Simulation summary

We ran MACE-MPA-0 (machine-learned potential) on La$_3$Y$_2$ScO$_6$ in C2/m and found that its ΔH$_f$ is -2.98 eV/atom.
When ordered Ta$_{0.5}$Nb$_{0.5}$CrB$_2$ in Cm is calculated with r2SCAN, the ΔH$_f$ is -0.54 eV/atom.
When antiperovskite Ca$_3$SnO in Pm$\bar{3}$m is calculated with MS1, the ΔH$_f$ is -1.66 eV/atom.
We ran MACE-MPA-0 (machine-learned potential) on CsAgO in I4/mmm and found that its ΔH$_f$ is -0.87 eV/atom.
When Hf2Pt2AlBi in I-42d is calculated with PBEsol, the ΔH$_f$ is -0.87 eV/atom.
We ran SOGGA on La3Ni4In2 in C2/m (remark: doubtful: it includes the strain energy of another functional's geometry) and found that its ΔH$_f$ is -0.37 eV/atom.
Experiment gives Ti8O15 (P-1) a formation enthalpy of -7105 kJ/mol, or -3.2017 eV/atom (298 K). We ran r2SCAN on Ti8O15 in P-1 and found that its ΔH$_f$ is -3.30 eV/atom.
When ZrTa3W8 in P3m1 is calculated with PBEsol, the ΔH$_f$ is 0.05 eV/atom.